Ge4SSe2Te (Pm) (+1.5% uniaxial strain along [010]) was studied in DFT (LDA), where its calculated band-gap energy equals 0.5 eV.
Within PET-OMAD-S (machine-learned potential), trigonal Zn3STe2 (No. 164) is found to have an elastic tensor component C44 of 35.76 GPa.
tetragonal Sc2CN (No. 123) was studied in PET-MAD-S 1.6 (machine-learned potential), where its shear modulus (VRH average) equals 120.7 GPa, its VRH Young's modulus equals 292.6 GPa, its elastic tensor component C11 equals 302.1 GPa, its elastic tensor component C12 equals 127.0 GPa, its elastic tensor component C13 equals 85.89 GPa and its elastic tensor component C33 equals 322.4 GPa.
A 2D slab of ordered PbTe0.75Se0.25 was studied in DFT-PBE (remark: doubtful), where its E_vac − E_VBM equals 4.6 eV.
cubic K2SnBr6 (-0.75% biaxial strain in the (001) plane) was studied in DFT (LDA), where its calculated min. direct gap equals 0.750 eV.
Within DFT-PBEsol, rhombohedral RuCo3Si8 (No. 166) (at 7.5 GPa) is found to have a calculated band-gap energy of 0.0 eV.
Measurements on unstrained BiCrO3 (C2/c) find a saturation moment per atom of 0.01 μB (in a saturating field, approximate weak net moment of antiferromagnet, below 120 K). Within PBE0, rhombohedral BiCrO3 (No. 155) (-3% uniaxial strain along [0001]) is found to have a net magnetic moment μ of 0.6 Bohr magnetons per atom.
Within rev-vdW-DF2, rhombohedral NaFeO2 (No. 166) (spins ferromagnetic) (remark: doubtful) is found to have a D(E) averaged from about 0.4 eV below to about 0.4 eV above E_F of 0.595 states/eV per atom and an electron spin polarization in an energy window around E_F of -97.09 %.
When BP (F-43m) is measured, the bulk modulus is 169 GPa. Within GFN1-xTB (tight binding), BP (P63/mmc) is found to have a bulk modulus of 77 GPa.
Within SevenNet-l3i5 (machine-learned potential), LaYCu2Sb4 (P4mm) is found to have an elastic tensor component C44 of 24.20 GPa.
Within DFT-PBE, CoPtAl2 (Fm-3m) is found to have a cell volume per atom of 13 Å^3/atom.
As measured, unstrained AlAs (F-43m) has an electronic permittivity of 8.16 (300 K). As measured, unstrained AlAs (sphalerite, F-43m) has a refractive index of 3.2 (at 540 nm). cubic AlAs (-1.2% uniaxial strain along [001]) was studied in DFT-PBE, where its minimum optical phonon frequency ω_min at the Γ point (imaginary modes negative) equals 346.6 cm⁻¹, its ε_∞ (isotropic average) equals 9.516 and its direction-averaged n(0) equals 3.085.